{"compound": "Ce-Ni compound CeNi₅", "space_group": "#191", "system": "P = 12 GPa, starting from the Cccm phase", "method": "DFT (r2SCAN)", "remark": "doubtful: it includes the strain energy of another functional's geometry", "H − H(P6/mmm) [meV/atom]": 0.200}
{"compound": "α-titanium", "space_group": "#194", "system": "at a pressure of 2 GPa", "method": "PET-MAD-S 1.6 (machine-learned potential)", "H − H(P6/mmm) [meV/atom]": 25.43}
{"compound": "tungsten(VI) sulfide", "space_group": "#129", "system": "at a pressure of 4 GPa", "method": "DFT (PBEsol)", "H − H(P6/mmm) [meV/atom]": -16.93}